When NbAgZn₆ in P4/mmm is calculated with r²SCAN, the mean Bader basin volume (Nb) is 16.0 Å³, the mean Bader basin volume (Ag) is 17.5 Å³ and the mean Bader basin volume (Zn) is 14.3 Å³.